Calculated properties

Task: estimate the harmonic transition-state theory on rev-vdW-DF2 result for the elementary step H2O* → OH* + H* on F-covered Ru(0001) with 11.8 preadsorbed F atoms per nm² (surface cell area 1.02 nm²) (remark: this method missed its lab check on clean surfaces' barriers; the barrier may be too high, as the path starts above the reactants' lowest state).
Answer: log10(k_1/s⁻¹), forward step, T = 200 °C -9.5, log10(k_1/s⁻¹), forward step, T = 300 °C -5.6, log10(k_1/s⁻¹), forward step, T = 400 °C -2.7, base-10 logarithm of the per-site reverse rate constant in s⁻¹ at 300 °C and unit coverages 7.0 and log10(reaction probability per collision from the gas) at 300 °C, site blocking by the layer ignored -9.9